HfZrO4 [Pc], Ta on Hf's site next to Y on Zr's site, polar orthorhombic phase, Hf and Zr in alternate (001) planes, charge -1, spin 1/2, about C1 symmetry, nucleus: Hf with 7 O at 2.05 to 2.28 Å, 3.79 Å from the atom with the most spin; HSE06 (remark: hardly checked against measurements for such a metal; the isotropic part lacks core polarization); ¹⁷⁷Hf HFC principal value Aii (lowest in magnitude) 2.75 MHz; ¹⁷⁷Hf A-tensor eigenvalue of intermediate magnitude 2.90 MHz; ¹⁷⁷Hf HFC principal value Aii (greatest in magnitude) 4.02 MHz
nitrogen vacancy near the Si2N2O/Si(001) interface, 1.4 Å from interface 1 in a-Si2N2O, coordinated by 3 Si; HISS (remark: one site in one model; one charge is only metastable; the same calculation in HSE06 missed its lab check); ε(+1/0) − E_VBM, Si 1.99 eV
In-Ga-Zn oxide (amorphous, 1:3:6 metal atomic ratio), O atom (bonded to 1 In and 4 Zn; 3.10 Å from the defect) at interstitial H (charge +1; as a hydroxyl; nearest metals Zn at 2.4 Å, Zn at 2.4 Å, Zn at 2.5 Å, In at 2.8 Å and Ga at 2.8 Å); r2SCAN (remark: not checked against measurements; a learned potential made the glass; includes a lasting rearrangement of the glass; without the cell's charged background, about 0.2 eV higher per unit of positive charge; with the core hole its sign may differ); initial-state O 1s core-level shift (CLS) from the mean O binding energy in the defect-free film 0.41 eV; initial-state ΔBE(O 1s) vs. the same atom without the defect 0.01 eV
reaction MoO2(acac)2* → MoO2(CH3C(O)CHC(CH2)O)(acac)* + H* on Mo(321) precovered with 5.4 CO per nm², 1.67 nm² cell, acac: acetylacetonate; RPBE//rev-vdW-DF2 (remark: the surface itself rearranges; the layer rearranges into a higher form than its reference, and a lower one may exist; the clean surface was searched harder than the layer; it binds differently on the clean surface); ETS(covered) − ETS(clean), both relative to the gas phase 3.04 eV
2H-aluminium nitride, platinum at the aluminum position (Pt_Al), charge +2, spin 1/2, about Cs symmetry, nucleus: Pt with 4 N at 1.97 to 2.03 Å, part of the defect and with the most spin; PBEsol on HSE06 geometries; integrated spin magnetization in the atom's Voronoi volume 0.379 electrons
hydroxylated α-Al2O3(0001) with a bridging OH density of 15.3 nm⁻², band of the O-H stretch of hydrogen-bonded OH bonded to two Al (the higher in wavenumber of 2 such; one mode per cell) at the reacting site after the step O-H* + O-HfCl3* → (O)2HfCl2* + HCl (earlier: HfCl4 binds at O-H and loses Cl as HCl), cell area 1.4 nm²; rev-vdW-DF2 (remark: such values missed their lab check in r2SCAN+rVV10; the product may have lower forms); ω_harm 3509 cm⁻¹
NiSi2 (nickel disilicide) [Fm-3m], Pt dissolved, chemical-potential range limited by precipitation of the pure elements or by vacancies forming spontaneously, without other compounds as competing phases; optB86b-vdW on r2SCAN geometries (remark: not checked against measurements); Q_int (equilibrium, Ni-rich, from the most stable site) 4.48 eV; Q_int (equilibrium, Si-rich, from the most stable site) 3.99 eV
CF3C(O)CCOH/Rh(100); r2SCAN+rVV10//rev-vdW-DF2 (remark: the same calculation in rev-vdW-DF2 missed its lab check on binding energies); free energy of adsorption with harmonic vibrational contributions at 200 °C and 10 Pa -3.60 eV; free energy of adsorption with harmonic vibrational contributions at 300 °C and 10 Pa -3.28 eV; free energy of adsorption with harmonic vibrational contributions at 400 °C and 10 Pa -2.96 eV
TaN [P-6m2], In on N's site, rich limits set by the pure elements or spontaneous vacancies, ignoring other compounds; r2SCAN (remark: not checked against measurements; may not be converged with the cell's size); solution energy of In under Ta-rich conditions, relative to bulk In 11.20 eV; solution energy of In under N-rich conditions, relative to bulk In 13.85 eV
amorphous Si3N4 with 4.3 NH2/nm² and 4.3 NH/nm², band of the antisymmetric N-H stretch of NH2 bonded to Si (the higher in wavenumber of 2 such; one mode per cell) at the reacting site before the step N-H* + HfCl4 → N-HfCl3* + HCl, cell area 1.2 nm²; rev-vdW-DF2 (remark: such values missed their lab check in r2SCAN+rVV10; one small patch, and a learned potential made the glass); ω_harm 3500 cm⁻¹
gaseous CrO(NH2NH)(OH)Cl2; ωB97M-V//ωB97X-D3(BJ) (remark: spin-contaminated; hybrids probably favor this open-shell state too much); spin multiplicity M of the ground electronic state 1
one Ca atom on free-standing monolayer h-BN with a four-atom hole (one N and its three neighbours) whose 6 rim atoms each carry one H, where it lands; r2SCAN+rVV10 (remark: this method missed its lab check); atom-to-midplane distance of the sheet 2.85 Å